First-principles data

Compound; Symmetry; Functional; Minimum optical phonon frequency ω_min at the Γ point (imaginary modes negative) [1/cm]
KInS3; Cmc21; GGA-PBEsol; -39.79
ZnB2GeO6; R-3; HSE; 168.7